{"compound": "the third transition state in the aqueous cleavage of the Mo-O bond of MoO2(OH)-OMoO2OH (a cluster model of MoO3) by HF2⁻", "system": "6 further explicit waters, etchant at 1 mol/L, a path on which the metal first binds the new group; at this point: Mo-O breaks", "method": "B3LYP-D4/C-PCM", "Mo-O distance (bond to the leaving group) [Å]": 3.322, "magnitude of the imaginary frequency [cm-1]": 42}
{"compound": "reactant complex of the gas-phase protolysis MoO2(acac)2 + CH3OH → MoO2(CH3O)(acac) + Hacac", "system": "singlet; Hacac: acetylacetone (enol), acac: acetylacetonate", "method": "ωB97X-D3(BJ)", "Mo-O distance (bond that the reaction breaks) [Å]": 2.00, "Mo-O Mayer bond order (bond that the reaction breaks)": 0.87, "H-O distance (bond that the reaction breaks) [Å]": 0.97, "H-O Mayer bond order (bond that the reaction breaks)": 0.95, "Mo-O distance (bond that the reaction forms) [Å]": 4.20, "Mo-O Mayer bond order (bond that the reaction forms)": 0.00}